triclinic Pr5C2Cl9 in P-1 by r2SCAN => electron effective mass 1.30 m_e
orthorhombic FrCuAlF6 in Imma by r2SCAN => electron effective mass 21.00 m_e
monoclinic K3Co2O4 in C2/c by r2SCAN+U => electron effective mass 2.50 m_e
rhombohedral Ag7Zr6F31 in R-3 by r2SCAN => electron effective mass 0.79 m_e
orthorhombic ScVO2Br2 in Pmm2 by r2SCAN+U+rVV10 => electron effective mass 3.70 m_e
orthorhombic CsNpSbO6 in Imma by r2SCAN => electron effective mass 1.00 m_e
triclinic C11H9N3O in P-1 by r2SCAN+rVV10 => electron effective mass 16.00 m_e
orthorhombic K2CdI2Br2 in Ama2 by r2SCAN+rVV10 => electron effective mass 0.47 m_e
orthorhombic Y2SiO4S in Pbcm by r2SCAN => electron effective mass 0.78 m_e
rhombohedral Gd2H4Se in R-3m by r2SCAN => electron effective mass 1.80 m_e
orthorhombic BaCdS2 in Pnma by r2SCAN+rVV10 => electron effective mass 0.35 m_e
Sr2RhSbO6 in P21/c by r2SCAN => electron effective mass 1.40 m_e
orthorhombic YMnInSe3 in Cmcm by r2SCAN+rVV10 => electron effective mass 1.90 m_e
monoclinic Cs3Rb2TlBr6 in C2/m by r2SCAN+rVV10 => electron effective mass 0.70 m_e
monoclinic KMnTiCl6 in C2/c by r2SCAN+U+rVV10 => electron effective mass 18.00 m_e
LiSnBr3 in Cmc21 by r2SCAN+rVV10 => electron effective mass 0.82 m_e
orthorhombic Cs2CrVS4 in Fddd by r2SCAN+rVV10 => electron effective mass 5.00 m_e
monoclinic Ba2HfF8 in Cm by r2SCAN => electron effective mass 3.30 m_e
cubic K2LiScBr6 in Fm-3m by r2SCAN+rVV10 => electron effective mass 2.90 m_e
tetragonal Ba2RuO5 in I4mm by r2SCAN => electron effective mass 5.10 m_e
triclinic C20H18N2O8 in P-1 by r2SCAN+rVV10 => electron effective mass 5.90 m_e
monoclinic YIn2GaS6 in C2/c by r2SCAN+rVV10 => electron effective mass 0.79 m_e
cubic Rb2RuCl6 in Fm-3m by r2SCAN+rVV10 => electron effective mass 3.30 m_e
orthorhombic CsRb3Se2 in Pmc21 by r2SCAN+rVV10 => electron effective mass 0.29 m_e
monoclinic NbP4O12 in C2/c by r2SCAN => electron effective mass 36.00 m_e
monoclinic CsRhMo2O8 in C2/m by r2SCAN => electron effective mass 1.20 m_e
orthorhombic KIn2CrF6 in Pnnm by r2SCAN+U => electron effective mass 1.30 m_e
tetragonal Ra2Sr2Sb2O in I4/mmm by r2SCAN+rVV10 => electron effective mass 0.25 m_e
trigonal CaAg2(CO3)2 in P-3 by r2SCAN+rVV10 => electron effective mass 0.65 m_e
triclinic Na4Ge2Se5 in P-1 by r2SCAN+rVV10 => electron effective mass 0.59 m_e
tetragonal K2Li2TeSe in P4mm by r2SCAN+rVV10 => electron effective mass 0.31 m_e
monoclinic AgAuS4 in P2/c by r2SCAN => electron effective mass 0.45 m_e